Simulation summary

zinc-blende InSb (F-43m), Mn on In's site; r²SCAN+rVV10 with HSE06 band edges (remark: a further charge may be stable; this method missed its lab check); max. stable charge state q 0.00 e; lowest charge state that is stable -1 e
TaN (tantalum mononitride) (P-6m2, hexagonal), free-standing 2.94 nm thick (11-20) film, 20-atomic-layer-thick film; PBEsol on rescaled r²SCAN geometries; g(EF), electronic density of states per atom at the Fermi level 0.149 states/(eV atom)
hydrogenated amorphous silicon carbide (SiC:H) with 42% H (modelled as Si40C44H60), reaction Si-Si + HBr → Si-Br + H-Si of one molecule with one Si-Si bond, mean over 3 typical bonds; r²SCAN on r²SCAN+rVV10 geometries (remark: the same calculation in r2SCAN+rVV10 missed its lab check on reaction energies; the glass is a bond-switching model; many such bonds gave no path); reaction energy relative to the gas-phase molecule and the pristine glass (negative = exothermic) 0.85 eV
theta-aluminium oxide, Hf_{Al}–H_{i}, charge -1, spin 1/2, on the Al site with 6 O at a mean 1.93 Å, about Cs symmetry, nucleus: Hf with 1 H at 1.96 Å and 6 O at 2.03 to 2.30 Å, part of the defect and with the most spin; DD-PBE0 on HSE06 geometries (remark: hardly checked against measurements for such a metal; the orbital term is left out, and may be large; the isotropic part lacks core polarization); isotropic hyperfine coupling constant of ¹⁷⁷Hf 90.3 MHz; ¹⁷⁷Hf anisotropic hyperfine parameter b (A∥ = a + 2b) -12.7 MHz